Calculated properties

We ran hybrid DFT (HSE06) on tetragonal copper aluminum telluride [P4<sub>2</sub>/m, tetragonal] and found that its conduction-band effective mass is 0.69 mₑ.